DFT results

bare W(110) surface, HfCl4 adsorbed on a full inhibitor layer of CF3C2H4SH (bound by CF3C2H4SH → C3H4SF3* + ½ H2; 6.1 per nm²), less one molecule per cell,, supercell area of 1.48 nm²
functional: r2SCAN+rVV10
remark: the reference layer relaxed to a lower form
shortest distance from the molecule's Cl to an inhibitor's F: 3.18 Å
precursor Hf height above the top non-hydrogen atom of the undisturbed layer: 2.1 Å
net Bader charge on the adsorbed molecule: 0.04 e